Simulation summary

Compound, Space group, Case, Functional, Mean nearest-neighbour (NN) spacing [Å], Extent of the slab's atomic coordinates along the surface normal [Å], Separation of the closest pair of atoms [Å]
magnesium peroxide, R-3m, "(11-20) surface plane, 7.9 Å thick", PBEsol, 1.660, 6.243, 1.472